First-principles data

Pt at the Σ19 (116)[1-10] symmetric tilt grain boundary in bcc Mo (solute on the Mo site 0.9 Å away from the interface plane, boundary area of 0.61 nm² per solute atom) was studied in r2SCAN meta-GGA (remark: this method missed its lab check), where its segregation energy relative to a substitutional site in bulk Mo (negative = favorable segregation) equals -1.27 eV.